Calculated properties

DFT (r2SCAN) run on Y2TiInN (P4/mmm) finished: volume = 20 Å³ per atom
DFT (r2SCAN) run on SbAl3BAs5 (R3m) finished: volume = 23 Å³ per atom
WC run on MoNW (#129) finished: density of states within about 0.2 eV of the Fermi level = 0.410 states/eV per atom
DFT (LDA) run on YTiBr6 (R3) (remark: doubtful: it includes the strain energy of another functional's geometry) finished: energy of mixing from YBr3 and TiBr3 in the R-3 structure = 24.33 meV/atom